* monoclinic P6Sc5Y in C2/m, monoclinic, (010)-oriented surface, 5.6 Å thick film: DFT-r2SCAN density of states within about 0.2 eV of the Fermi energy 0.402 states/eV per atom
* orthorhombic TiV5W6 in Immm, orthorhombic, (001)-oriented surface, 19.5 Å thick film: DFT-PBEsol density of states within about 0.2 eV of the Fermi energy 0.964 states/eV per atom
* hexagonal C2SbSiTi4 in P-6m2, hexagonal, Va_C (q = 0) center, 32-atom simulation cell, with respect to the elemental phases: DFT-r2SCAN E_form 3.08 eV
* tetragonal Fe2Ni3Pt2 in I4/mmm, tetragonal, Zn_Pt center, site fraction 1/10: DFT-r2SCAN density of states within about 0.4 eV of the Fermi energy 0.930 states/eV per atom, spin polarization around the Fermi energy -62.62 %, net spin magnetization integrated over the cell 43.64 Bohr magnetons, maximum site-projected spin moment 3.096 Bohr magnetons
* beta-K2SO4-type barium orthosilicate: DFT-HSE06 ΔHf -3.09 eV/atom [observed: formation enthalpy = -2287.8 kJ/mol (298 K)]
* orthorhombic N8Nb3Ta5 in Amm2, orthorhombic: DFT-PBEsol mean atomic volume 10.4 A^3/atom
* orthorhombic N3ScY2 in Immm, orthorhombic: DFT-r2SCAN cell parameter a 3.367 Å, b lattice parameter 4.789 Å, unit-cell parameter c 10.12 Å
* orthorhombic As3In5P2 in F222, orthorhombic, S_As center (site 2 of 2), site fraction 1/9: DFT-HSE06 energy of substitution 0.42 eV
* triclinic MgO6Sc2V in P1, triclinic, Va_O (q = 0) center (site 1 of 6), 30-atom supercell: DFT-PBEsol net spin magnetization integrated over the cell 5 Bohr magnetons, maximum site-projected spin moment 1.209 Bohr magnetons
* orthorhombic As3Ga4Sb in Pmm2, orthorhombic: r2SCAN+D3(BJ)-ATM calculated largest energy gap near the Fermi level 0.543 eV, calculated energy of the lowest unoccupied state relative to the highest occupied state 0.543 eV [observed: GaAs0.75Sb0.25 (alloy, F-43m): band gap = 1.08 eV (film, 300 K, photoemission)]
* triclinic Al9CoMo2 in P1, triclinic, Al_Mo (q = 0) center (next to 9 Al and 3 Co), 36-atom simulation cell, with respect to the elemental phases: DFT-r2SCAN E_form -0.31 eV
* triclinic AsGa2In4N5 in P1, triclinic, Ga_i (q = 0) center, 24-atom simulation cell, with respect to the elemental phases: rev-vdW-DF2 (remark: doubtful: it includes the strain energy of another functional's geometry) E_form 3.07 eV
* monoclinic aluminum antimonide in Cm, monoclinic, (010)-oriented surface, 9.6 Å thick film: DFT-r2SCAN (remark: doubtful: it includes the strain energy of another functional's geometry) surface energy γ 0.19 J/m^2
* trigonal Al2Co3Hf in P-3m1, trigonal, Zn_Co center (next to 4 Al and 4 Hf), site fraction 1/18: DFT-HSE06 density of states within about 0.4 eV of the Fermi energy 0.283 states/eV per atom, spin polarization around the Fermi energy 2.10 %, net spin magnetization integrated over the cell 12.76 Bohr magnetons, maximum site-projected spin moment 1.308 Bohr magnetons
* SiO2 in C2/m, Ga substituting for Si (site 2 of 3), 1 in 12: DFT-HSE06 (remark: doubtful: it includes the strain energy of another functional's geometry) energy of substitution 6.82 eV
* cubic FeSSe in P213, cubic, (001)-oriented surface, 8.3 Å thick film: DFT-HSE06 calculated electronic band gap 2.46 eV
* tetragonal Al4Cu3La2Pd in P-4m2, tetragonal, Sn_Al center (site 1 of 3), site fraction 1/16: DFT-HSE06 density of states within about 0.4 eV of the Fermi energy 0.529 states/eV per atom
* Sc5Ir4Pd in P4/mmm, (110) surface, 6.7 Å film: DFT-r2SCAN surface energy γ 1.90 J/m^2
* tetragonal AgSc4Zn5 in P4/mmm, tetragonal: MACE-MPA-0 (machine-learned potential) isotropic shear modulus μ (Hill approximation) 34.46 GPa, Young's modulus E in the Hill approximation 87.67 GPa, elastic stiffness constant C11 88.40 GPa, elastic stiffness constant C12 54.94 GPa, elastic stiffness constant C13 51.77 GPa, elastic stiffness constant C33 83.70 GPa
* tetragonal Mg2SnTi in P4/mmm, tetragonal, N_i (q = 0) center, 32-atom simulation cell, with respect to the elemental phases: MACE-MPA-0 (machine-learned potential) E_form -2.47 eV
* triclinic NiO2Te in P1, triclinic: rMS-RPBEl maximum site-projected spin moment 1.361 Bohr magnetons
* La3Pt2NiZnSn2 in Amm2, (010) surface, 19.4 Å film: r2SCAN+rVV10 calculated electronic band gap 0.00 eV
* rhombohedral Sb2Se2Te in R3m, rhombohedral, Bi_Sb center (next to 6 Se), site fraction 1/14: r2SCAN+D3(BJ) cell parameter a 4.122 Å, unit-cell parameter c 29.60 Å, ⟨d⟩ from the doped site to its 6 NNs 2.954 Å, volume change per atom 0.598 %
* triclinic BiO10SbSr2V2 in P1, triclinic: DFT-r2SCAN mean atomic volume 15.8 A^3/atom